Mg-Au-Zn compound MgAu6Zn5 in Immm, #71, (001) slab, t_film = 19.7 Å; DFT-HSE06; electronic density of states near the Fermi level (within about 0.2 eV): 0.237 states/eV per atom
Sc4ZrRu5 in P4/mmm; DFT-PBEsol; electronic density of states near the Fermi level (within about 0.2 eV): 0.781 states/eV per atom
Ba-Mg-Au compound Ba2MgAu in R3m, #160, (11-20) slab, t_film = 14.2 Å; DFT-HSE06; electronic density of states near the Fermi level (within about 0.2 eV): 0.741 states/eV per atom
Ti3Cr2N5 in Immm, (001) surface, 14.6 Å film; DFT-PBEsol; electronic density of states near the Fermi level (within about 0.2 eV): 0.405 states/eV per atom; spin polarisation in the vicinity of the Fermi level: -14.77 %; highest spin magnetic moment among all atomic sites: 1.851 μ_B
Ag-Al compound Ag5Al, film, in (11-20) orientation,, ~9 Å thick ({110} of the parent cubic lattice), outermost Ag replaced by Cd; DFT-PBEsol; electronic density of states near the Fermi level (within about 0.2 eV): 0.327 states/eV per atom
TiNi5Cu2 in I4/mmm, (100) surface, 5.4 Å film; v2-sregTM; electronic density of states near the Fermi level (within about 0.2 eV): 0.888 states/eV per atom
Pd-In compound Pd8In in I4/mmm, #139, (110) slab, t_film = 17.6 Å; BEEF-vdW; electronic density of states near the Fermi level (within about 0.2 eV): 1.243 states/eV per atom
Fe-Co compound Fe3Co2 in P4/mmm, #123, (110) slab, t_film = 7.9 Å; DFT-r2SCAN; electronic density of states near the Fermi level (within about 0.2 eV): 0.514 states/eV per atom; spin polarisation in the vicinity of the Fermi level: -50.85 %; highest spin magnetic moment among all atomic sites: 3.144 μ_B